First-principles data

At the PBEsol molecular dynamics level, one impact of a neutral 5 eV H atom on restructured bare β-Si3N4(0001) surface (normal incidence, aimed 0.1 Å from the highest Si atom, along a line passing 0.10 Å from Si 0.6 Å below the top and 1.66 Å from N at the top, slab at 0 K) (remark: not checked against measurements; one trajectory, not a mean) shows a final number of broken substrate bonds of 0.00.
At the PBE0-D3(BJ) on r2SCAN+rVV10 geometries level, the reaction Hf-O + H2S → Hf-SH + H-O of one molecule with one Hf-O bond in amorphous HfO2 (at one 2.12 Å bond picked for a low transition state, with the attacked Hf bonded to 7 O, and the leaving O to 3 Hf at angles of 103° and 141° to the bond) (remark: not checked against measurements; a learned potential made the glass; other bonds change too; the search is unsure in glasses with a metal) shows an E(pre-reaction complex) − E(empty glass) − E(free molecule) of 0.16 eV.
According to GGA-PBEsol, the open ledge with line direction [1-100] on the (0001)-oriented surface of hexagonal titanium (P63/mmc) (average of the two alternating single-layer steps on the unreconstructed stepped (11-29) surface with 6.5 Å wide terraces) (remark: the same calculation in r2SCAN+rVV10 missed its lab check) has a step energy per repeat unit along the edge of 517 meV and a step energy per unit length of 102.9 meV/Å.
At the r2SCAN meta-GGA level, an O atom (bonded to 3 In; to 4 In without the defect; 3.35 Å from the defect) at interstitial H (charge -1; as a hydroxyl; nearest metals In at 2.6 Å, In at 2.6 Å, In at 3.0 Å, In at 3.0 Å and Ga at 3.2 Å) in amorphous In-Ga oxide (In:Ga = 3:1) (remark: not checked against measurements; a learned potential made the glass; it may ionize in a larger cell; metals trap two of the electrons, and in HSE06 such forms are almost never as stable as charge +1; includes a lasting rearrangement of the glass; without the cell's charged background, about 0.2 eV higher per unit of positive charge; with the core hole its sign may differ) shows an initial-state O 1s core-level shift (CLS) from the mean O binding energy in the defect-free film of -0.05 eV and an initial-state oxygen 1s core-electron binding energy minus that of the same atom without the defect of -0.52 eV.